DFT results

formula; case; functional; F–C bond length [Å]; F–Hf(surf) bond length [Å]; Δz above the uppermost heavy atom of the adsorbate-free surface [Å]
bare monoclinic-phase HfO2 (-111) substrate; F atom (bonded to C, and to Hf of the surface) of intact adsorbed CHF3, adsorbate coverage of 0.76 per nm²; r2SCAN+rVV10; 1.38; 2.49; 1.3